According to r2SCAN, Y2Cr3Sn5 [Cmcm, no. 63] has a V/N of 22.4 Å3/atom. According to r2SCAN+U, FeRuO4 [I41md, no. 109] has a V/N of 10.5 Å3/atom. At the r2SCAN level, CaCdVO3Te [P1] shows a formation energy of -2.21 eV/atom. At the r2SCAN level, Ru3O8 [R3, no. 146] shows a shear modulus of 95 GPa and a Young's modulus of elasticity of 217 GPa. According to r2SCAN+DMFT at 600 K with a fixed double counting, paramagnetic, Sc2MgFe [I4/mmm, no. 139] (double counting: fixed, bands: r2scan, kelvin: 600) has a paramagnetic DMFT band gap of 0.0 eV, a DMFT quasiparticle mass enhancement m*/m_b of 1.20, a DMFT Sommerfeld coefficient C_el/T per formula unit of 11.3 mJ/(mol K²), a maximum single-axis long-lived local moment of the paramagnetic phase from DMFT of 0.50 μB and a largest unscreened (instantaneous) local moment along one axis within DMFT of 1.75 μB. According to r2SCAN+rVV10, MnTeCl6 [Pnn2, no. 34] has a ρ of 3.29 g/cm³, an energy above the lowest-energy combination of other phases of 43 meV per atom and a cohesive energy of 2.81 eV/atom. At the r2SCAN level, NbMnC2 [R-3m, no. 166] shows a shear modulus of 181 GPa and a Young's modulus of elasticity of 439 GPa. At the r2SCAN+U level, the (01-12) surface of Fe2MoO6 [R3m] (remark: may be polar) shows a surface energy σ of 0.42 J/m². According to r2SCAN, a (10-11) slab of Y2Co3Ru [R-3m, no. 166] has a surface energy σ of 1.58 J/m². According to r2SCAN+rVV10, ZnRh2SiS6 [Cm, no. 8] has a formation energy of -0.75 eV/atom. At the r2SCAN+U level, CuZnV2O6 [Cc, no. 9] (remark: the magnetic order is undecided) shows a maximum local moment m_max of 1.51 μB, a saturation magnetic polarisation J_s of 0.10 T and an energy by which FM order is favored over the best competing order of 0.0 meV per magnetic atom. According to r2SCAN+rVV10, Bi2SiSe5 [P21/c, no. 14] has a V/N of 29.4 Å3/atom. According to r2SCAN+rVV10, Sc2SnO4 [Immm, no. 71] has a formation energy of -3.03 eV/atom. At the HSE06 level, Al12O17 [Cmcm, no. 63] shows a V/N of 10.6 Å3/atom. At the r2SCAN+rVV10 level, GaSn2Sb [P-421m] shows a V/N of 31.6 Å3/atom. According to r2SCAN, V2CrMn4Ga [I4/mmm, no. 139] has a ρ of 6.65 g/cm³, an energy above the lowest-energy combination of other phases of 7 meV per atom, a cohesive energy of 3.78 eV/atom and a N(E_F) of 0.28 per eV per atom. According to r2SCAN, Sc4Mg3Ag3 [P63/mmc] has a ρ of 4.52 g/cm³, an energy above the lowest-energy combination of other phases of 73 meV per atom, a cohesive energy of 3.09 eV/atom and a N(E_F) of 0.99 per eV per atom. According to r2SCAN, MnInAl2 [I4/mcm] has a ρ of 5.21 g/cm³, an energy above the lowest-energy combination of other phases of 299 meV per atom, a cohesive energy of 3.10 eV/atom and a N(E_F) of 0.43 per eV per atom. At the r2SCAN level, Zn2InAsN4 [Pmn21] shows a shear modulus of 79 GPa and a Young's modulus of elasticity of 205 GPa. At the r2SCAN level, MgBeAl2O4F2 [Pnma, no. 62] shows a total magnetic moment per atom of 0.00 Bohr magnetons per atom. According to r2SCAN, CaZr5C3 [P-1, no. 2] (remark: the magnetic order is undecided) has a total magnetic moment per atom of 0.02 Bohr magnetons per atom. According to HSE06, In2Se3 [P-3m1, no. 164] has a computed E_g^dir of 1.16 eV and a computed band gap with SOC of 0.60 eV. In the lab, In2Se3 (phase not stated) shows a smallest direct gap of 1.42 eV (direct) and a band gap of 1.3 eV (indirect, bulk). According to r2SCAN+U, BaMo2O2(P2O7)2 [P21/c, no. 14] has a formation energy of -2.48 eV/atom. According to r2SCAN, CaAg2HfO4 [P2/c, no. 13] has a total magnetic moment per atom of 0.00 Bohr magnetons per atom.